| compound | symmetry | method | cell volume per atom [Å³/atom] |
|---|---|---|---|
| ordered LaGe0.25Si0.75 | Pmm2 | PBEsol | 25.1 |